First-principles data

STeTi$_{6}$ (Amm2), 1/1 superlattice / r2SCAN / Te–neighbour distance averaged over the 9 closest atoms 2.728 Å